GaAlNP [P3m1, #156] by PET-OMAD-S (machine-learned potential) (remark: without LO-TO splitting) => highest Γ-point phonon frequency 658 1/cm
Li2Ga [P-62m, #189] by GGA-PBEsol => ρ_calc 2.954 g/cc, c-axis lattice parameter 2.618 Å